Task: estimate the r2SCAN+rVV10 result for Au2BaBi4 (P4_2/mnm).
Answer: average interband dielectric loss factor ε″ over the 800–2500 nm band 31